Simulation summary

DFT-HSE06 run on ordered Sn0.25Ge0.75S0.5Te0.125Se0.375 [Cm] (remark: doubtful: it includes the strain energy of another functional's geometry) finished: energy relative to the composition-weighted average of SnGe3S2Se2 and SnGe3S2Te2 in their R3m forms = 3.265 meV per atom